First-principles data

[r²SCAN] VMo7 (Im-3m): energy of formation = -0.05 eV per atom
[HSE] SrMg3O4 (I-42m): calculated least direct gap = 4.67 eV, density = 3.60 g/cm³
[r²SCAN] Zn4N2Te (R3): net moment = 0.00 μB per atom
[r²SCAN] BiWN3 (R3c): density = 10.96 g/cm³, cohesive energy = 4.89 eV/atom
[derived from a calculation of effective masses (r²SCAN on HSE06+D3's structure, without spin-orbit coupling)] AlGeSe (P2/m): mean hole mass within the layers in r2SCAN = 0.19 mₑ
[GGA-PBEsol] Y2PoS (R-3m): energy of formation = -1.62 eV per atom
[Boltzmann equation in r²SCAN] IrSb2 (P21/c), temperature: 300: mean lattice thermal conductivity at 300 K by the Boltzmann equation in r2SCAN = 14.10 W/(m K)
[r²SCAN] ZnBe2S3 (Pmn2_1): density = 3.10 g/cm³, energy above competing phases = 28 meV/atom, cohesive energy = 4.10 eV/atom
[r²SCAN] LiSrIBr2 (P6_3/mmc): density = 3.75 g/cm³, energy above competing phases = 41 meV/atom, cohesive energy = 3.43 eV/atom
[DD-RSH-CAM with spin-orbit coupling] Bi2Be2O5 (C2/c): calculated band gap = 3.71 eV
[GGA-PBEsol] PaTiTc2 (Fm-3m): rise of pressure for each kelvin at fixed volume and 300 K by PBEsol = 4.10 MPa/K, absolute value of the mean linear thermal expansion at 300 K by PBEsol = 7.3 10⁻⁶/K
[r²SCAN] Ca2AuAs (Fm-3m): static permittivity = 50.2